Simulation summary

[r²SCAN+rVV10] Rh1 Se2 Te1 Y4 [P2/m]: calculated band gap = 0.00 eV
[HSE06] C10H4N2S4 [P21/c]: calculated band gap = 3.05 eV